First-principles data

With RPBE//rev-vdW-DF2, we obtain for the reaction RhCp(CO)2* + O* → Rh(cyclo[CCHCHCHCH])(CO)2* + OH* on Rh(211) precovered with 7.9 O per nm² (1.78 nm² cell) (remark: the layer rearranges into a higher form than its reference, and a lower one may exist; an adsorbate's ring lies on the surface, and has nearly left its metal; the barrier may be too high, as the path starts above the reactants' lowest state) an activation barrier from the separately adsorbed reactants of 1.90 eV.
Calculations on the reaction Ti(CH3)2Cp2* + H* → Ti(CH3)Cp2* + CH4* on Si-terminated TiSi(210) (axes b < c < a) with RPBE//rev-vdW-DF2 yield an activation barrier from the separately adsorbed reactants of 0.77 eV.
With optB88-vdW//rev-vdW-DF2, we obtain for the reaction Al(CH3)2* + ZrBr4* → Al(CH3)2Br* + ZrBr3* on Al-terminated D023-ZrAl3(110) (remark: the same calculation in rev-vdW-DF2 missed its lab check) an activation barrier from the separately adsorbed reactants of 0.60 eV.
With optB88-vdW//rev-vdW-DF2, we obtain for the reaction MoO2(acac)2* + H* → MoO2(acac)* + Hacac* on Mo(111) (Hacac: acetylacetone (enol), acac: acetylacetonate) (remark: the same calculation in rev-vdW-DF2 missed its lab check; probably too high; only an estimate, as no saddle converged) an activation barrier from the separately adsorbed reactants of 1.07 eV.